At the PBEsol level, cesium bromodichloride (R-3m) shows a lowest optical-branch frequency at the BZ center (negative for an imaginary mode) of 53.09 1/cm, a mean clamped-ion dielectric constant of 3.440, a directionally averaged long-wavelength refractive index of 1.855 and a ne − no of 0.569.